Formula  Case  Functional  Remark  Result
In vacancy near the HfO2/InAs(001) interface with In termination  InAs side of interface 2 between the lower cation-terminated InAs(001) surface and HfO2, depth 0.2 Å, site bonded to 2 As and 3 O  DFT-HSE06  one site in one model; one charge is only metastable; includes a wider rearrangement of the stack; the defect moves or rebonds away from this site; this method missed its lab check  thermodynamic charge-state transition energy (-1/-2) from the valence band top of InAs 0.68 eV; trap depth below the InAs conduction band edge, -1/-2 transition -0.44 eV; thermodynamic charge-state transition energy (-1/-2) measured from the valence band top of amorphous HfO2 2.84 eV; E_C − E_t (-1/-2, a-HfO2) 2.71 eV
near-interfacial As vacancy in the Al2O3/InAs(001) heterostructure (In-terminated substrate)  2.0 Å into InAs from interface 1 (cation-terminated top (001) face of InAs, in contact with Al2O3)  HISS  one site in one model; one charge is only metastable; a nearby site is lower; a lower state of another sort isn't counted; includes a wider rearrangement of the stack; the defect moves or rebonds away from this site; the same calculation in HSE06 missed its lab check  thermodynamic charge-state transition energy (+1/0) from the valence band top of InAs 1.33 eV; thermodynamic charge-state transition energy (+1/-1) from the valence band top of InAs 1.36 eV